First-principles data

Crystal; Case; Theory; Remark; Result
bare NiSi (010) substrate (Pnma axes, b < a, c); "surface Ni atom (bonded to 4 Si, and to I and Ti of the adsorbate; 0.2 Å above the adsorbate-free surface's top heavy atom) beside reacted TiI4 (split into I2Ti (on Ni and Si), I (on Si) and I (on Ni)), 0.89 nm⁻² coverage"; RPBE ΔSCF on r2SCAN+rVV10 geometries; "its lab check passed, but had no case like this; the thin slab distorts; the surface is metastable, as it has a lower form; other products may be lower"; core-level Ni 2p3/2 binding-energy shift (relative to the substrate's own line) -0.71 eV
α-Al₂O₃ (0001) (hydroxylated, bridging OH: 15.3 nm⁻²); "Ni atom (in C3NiO3; bonded to 3 C, and to O of the surface) of the adsorbed product of the step Ni(CO)4 → Ni(CO)3* + CO, 0.73 nm⁻² coverage"; PBEsol ΔSCF on r2SCAN+rVV10 geometries; "not checked against measurements; the product may have lower forms; less sure for a transition metal in a compound"; core-level Ni 2p3/2 binding-energy shift (relative to Ni bonded to 4 C in gaseous Ni(CO)4) -2.55 eV
uncovered (111) face of nickel; "surface Ni atom (bonded to 9 Ni, and to Co of the adsorbate; 0.1 Å below the adsorbate-free surface's top heavy atom) beside the adsorbed product of the step CoCp(CO)2 → Co(C5H5)(CO)* + CO*, 1.20 nm⁻² coverage"; RPBE ΔSCF on r2SCAN+rVV10 geometries; "its lab check passed, but had no case like this; the product may have lower forms; about the mean of a spin-split line"; core-level Ni 2p3/2 binding-energy shift (relative to the substrate's own line) 0.01 eV
Si(100)-(2×1), with one H on each dimer atom; "Ni atom (in C5H7NiO2; bonded to 2 O, and to 2 Si of the surface) of the adsorbed product of the step Si-H* + Ni(acac)2 → Si-Ni(acac)* + Hacac, coverage 0.85 per nm²"; r2SCAN ΔSCF on r2SCAN+rVV10 geometries; "not checked against measurements; the product may have lower forms; less sure for a transition metal in a compound"; "core-level Ni 2p3/2 binding-energy shift (relative to Ni bonded to 4 O in gaseous Ni(acac)2) -2.57 eV; initial-state part of the Ni 2p3/2 shift (relative to Ni bonded to 4 O in gaseous Ni(acac)2) -0.23 eV; final-state (screening) part of the Ni 2p3/2 shift (relative to Ni bonded to 4 O in gaseous Ni(acac)2) -2.34 eV"